| formula | symmetry | method | result |
|---|---|---|---|
| YNi2Zn2 | I4/mmm | r2SCAN meta-GGA | imaginary part of the interband dielectric function at 0.5 eV 92; imaginary part of the interband dielectric function at 0.75 eV 63; imaginary part of the interband dielectric function at 1 eV 50; imaginary part of the interband dielectric function at 1.25 eV 27; imaginary part of the interband dielectric function at 1.5 eV 20; imaginary part of the interband dielectric function at 2 eV 14 |
| ordered Sr0.2Ca0.8Au | P4/mmm | r2SCAN meta-GGA | imaginary part of the interband dielectric function at 0.5 eV 11; imaginary part of the interband dielectric function at 0.75 eV 5.1; imaginary part of the interband dielectric function at 1 eV 3.6; imaginary part of the interband dielectric function at 1.25 eV 3.5; imaginary part of the interband dielectric function at 1.5 eV 3.3; imaginary part of the interband dielectric function at 2 eV 3.6 |
| Nb5Pd4As4 | I4/m | r2SCAN meta-GGA | imaginary part of the interband dielectric function at 3 eV 15; imaginary part of the interband dielectric function at 5 eV 9.8 |
| ScPd2Pt5 | I4/mmm | r2SCAN meta-GGA | imaginary part of the interband dielectric function at 3 eV 13; imaginary part of the interband dielectric function at 5 eV 7.4 |
| Sr2Rh4CuSn3 | P-4m2 | r2SCAN meta-GGA | imaginary part of the interband dielectric function at 3 eV 10; imaginary part of the interband dielectric function at 5 eV 4.1 |
| Cu6Au2Zn | C2/m | r2SCAN meta-GGA | imaginary part of the interband dielectric function at 0.5 eV 102; imaginary part of the interband dielectric function at 0.75 eV 77; imaginary part of the interband dielectric function at 1 eV 43; imaginary part of the interband dielectric function at 1.25 eV 23; imaginary part of the interband dielectric function at 1.5 eV 13; imaginary part of the interband dielectric function at 2 eV 9.3 |
| fluorite-type AuIn2 | - | r2SCAN meta-GGA | imaginary part of the interband dielectric function at 3 eV 6.7; imaginary part of the interband dielectric function at 5 eV 3.2 |
| YMg3Pt12 | P4/mmm | r2SCAN meta-GGA | imaginary part of the interband dielectric function at 0.5 eV 68; imaginary part of the interband dielectric function at 0.75 eV 38; imaginary part of the interband dielectric function at 1 eV 34; imaginary part of the interband dielectric function at 1.25 eV 28; imaginary part of the interband dielectric function at 1.5 eV 26; imaginary part of the interband dielectric function at 2 eV 25 |
| TmOsB2 | Pnma | r2SCAN meta-GGA | imaginary part of the interband dielectric function at 3 eV 13; imaginary part of the interband dielectric function at 5 eV 9.7 |
| Ba3Ag4Ge2 | C2/m | r2SCAN meta-GGA | imaginary part of the interband dielectric function at 3 eV 6.0; imaginary part of the interband dielectric function at 5 eV 4.8 |
| Pt3Se2 | R32 | r2SCAN meta-GGA | imaginary part of the interband dielectric function at 0.5 eV 19; imaginary part of the interband dielectric function at 0.75 eV 39; imaginary part of the interband dielectric function at 1 eV 58; imaginary part of the interband dielectric function at 1.25 eV 41; imaginary part of the interband dielectric function at 1.5 eV 35; imaginary part of the interband dielectric function at 2 eV 20 |
| MoIr5Ga4 | P4/mmm | r2SCAN meta-GGA | imaginary part of the interband dielectric function at 0.5 eV 79; imaginary part of the interband dielectric function at 0.75 eV 46; imaginary part of the interband dielectric function at 1 eV 33; imaginary part of the interband dielectric function at 1.25 eV 28; imaginary part of the interband dielectric function at 1.5 eV 23; imaginary part of the interband dielectric function at 2 eV 18 |
| Mg2PdSn | Pmmn | r2SCAN meta-GGA | imaginary part of the interband dielectric function at 3 eV 11; imaginary part of the interband dielectric function at 5 eV 5.4 |
| Cr3Ga | Pm-3n | r2SCAN meta-GGA | imaginary part of the interband dielectric function at 3 eV 18; imaginary part of the interband dielectric function at 5 eV 11 |
| Sc2Pd5Sn | Pbam | r2SCAN meta-GGA | imaginary part of the interband dielectric function at 0.5 eV 73; imaginary part of the interband dielectric function at 0.75 eV 33; imaginary part of the interband dielectric function at 1 eV 19; imaginary part of the interband dielectric function at 1.25 eV 22; imaginary part of the interband dielectric function at 1.5 eV 22; imaginary part of the interband dielectric function at 2 eV 21 |
| Ta4N5 | I4/m | r2SCAN meta-GGA | imaginary part of the interband dielectric function at 0.5 eV 1.0; imaginary part of the interband dielectric function at 0.75 eV 2.1; imaginary part of the interband dielectric function at 1 eV 8.0; imaginary part of the interband dielectric function at 1.25 eV 15; imaginary part of the interband dielectric function at 1.5 eV 26; imaginary part of the interband dielectric function at 2 eV 26 |
| Sc4NiZn3 | P4/mmm | r2SCAN meta-GGA | imaginary part of the interband dielectric function at 3 eV 12; imaginary part of the interband dielectric function at 5 eV 8.6 |
| BaBiAs | P21/m | r2SCAN+rVV10 | imaginary part of the interband dielectric function at 3 eV 7.1; imaginary part of the interband dielectric function at 5 eV 7.3 |
| Y3PtAl3Sn2 | P-62m | r2SCAN meta-GGA | imaginary part of the interband dielectric function at 0.5 eV 24; imaginary part of the interband dielectric function at 0.75 eV 11; imaginary part of the interband dielectric function at 1 eV 11; imaginary part of the interband dielectric function at 1.25 eV 16; imaginary part of the interband dielectric function at 1.5 eV 19; imaginary part of the interband dielectric function at 2 eV 22 |
| Sc4Ru3Si | P4/mmm | r2SCAN meta-GGA | imaginary part of the interband dielectric function at 0.5 eV 36; imaginary part of the interband dielectric function at 0.75 eV 12; imaginary part of the interband dielectric function at 1 eV 9.1; imaginary part of the interband dielectric function at 1.25 eV 20; imaginary part of the interband dielectric function at 1.5 eV 33; imaginary part of the interband dielectric function at 2 eV 16 |
| BiIrS2 | R-3m | r2SCAN meta-GGA | imaginary part of the interband dielectric function at 3 eV 12; imaginary part of the interband dielectric function at 5 eV 7.1 |
| MgAg6Zn5 | Immm | r2SCAN meta-GGA | imaginary part of the interband dielectric function at 0.5 eV 51; imaginary part of the interband dielectric function at 0.75 eV 12; imaginary part of the interband dielectric function at 1 eV 4.2; imaginary part of the interband dielectric function at 1.25 eV 2.1; imaginary part of the interband dielectric function at 1.5 eV 1.3; imaginary part of the interband dielectric function at 2 eV 3.7 |
| SrYIn6 | P4/mmm | r2SCAN meta-GGA | imaginary part of the interband dielectric function at 0.5 eV 58; imaginary part of the interband dielectric function at 0.75 eV 58; imaginary part of the interband dielectric function at 1 eV 57; imaginary part of the interband dielectric function at 1.25 eV 48; imaginary part of the interband dielectric function at 1.5 eV 38; imaginary part of the interband dielectric function at 2 eV 19 |
| PdP4 | P21/c | r2SCAN meta-GGA | imaginary part of the interband dielectric function at 0.5 eV 31; imaginary part of the interband dielectric function at 0.75 eV 23; imaginary part of the interband dielectric function at 1 eV 19; imaginary part of the interband dielectric function at 1.25 eV 14; imaginary part of the interband dielectric function at 1.5 eV 9.9; imaginary part of the interband dielectric function at 2 eV 7.5 |
| Zr2Zn3In | Fmmm | r2SCAN meta-GGA | imaginary part of the interband dielectric function at 3 eV 11; imaginary part of the interband dielectric function at 5 eV 9.1 |
| TiAuZn6 | P4/mmm | r2SCAN meta-GGA | imaginary part of the interband dielectric function at 3 eV 18; imaginary part of the interband dielectric function at 5 eV 6.4 |
| Ti6C2O2N | C2/m | r2SCAN meta-GGA | imaginary part of the interband dielectric function at 0.5 eV 76; imaginary part of the interband dielectric function at 0.75 eV 52; imaginary part of the interband dielectric function at 1 eV 44; imaginary part of the interband dielectric function at 1.25 eV 32; imaginary part of the interband dielectric function at 1.5 eV 21; imaginary part of the interband dielectric function at 2 eV 16 |
| Zr6CoSn2 | P-62m | r2SCAN meta-GGA | imaginary part of the interband dielectric function at 0.5 eV 44; imaginary part of the interband dielectric function at 0.75 eV 26; imaginary part of the interband dielectric function at 1 eV 25; imaginary part of the interband dielectric function at 1.25 eV 27; imaginary part of the interband dielectric function at 1.5 eV 27; imaginary part of the interband dielectric function at 2 eV 18 |
| Th2Zn | I4/mcm | r2SCAN meta-GGA | imaginary part of the interband dielectric function at 3 eV 9.8; imaginary part of the interband dielectric function at 5 eV 5.5 |
| Nb2Cr3Ga | R-3m | r2SCAN meta-GGA | imaginary part of the interband dielectric function at 3 eV 22; imaginary part of the interband dielectric function at 5 eV 10 |
| Sr3Au2In7 | R-3m | r2SCAN meta-GGA | imaginary part of the interband dielectric function at 3 eV 11; imaginary part of the interband dielectric function at 5 eV 3.8 |
| NbAlB4 | P6/mmm | r2SCAN meta-GGA | imaginary part of the interband dielectric function at 3 eV 21; imaginary part of the interband dielectric function at 5 eV 10 |